First-principles data

Cs2HfSe3 (Cmcm) | SCAN | calculated band gap Eg 1.93 eV
hexagonal ScCaB4 (P6/mmm, #191) | DFT (PBEsol) | average DOS within approximately ±0.2 eV of the Fermi level 0.223 states/eV per atom | modulus of rigidity (Hill average) 152.2 GPa | Young's modulus (Voigt–Reuss–Hill average) 346.3 GPa | stiffness matrix element C11 408.8 GPa | stiffness matrix element C12 44.34 GPa | stiffness matrix element C13 51.16 GPa
CePdBi (P63/mmc), on the lattice of CePdSb | PBEsol+SOC | magnetic moment per atom 0.32 Bohr magnetons per atom
Zr2S3Se (C2/m) | PET-MAD-S 1.6+D3(BJ) (machine-learned potential) | B0 35 GPa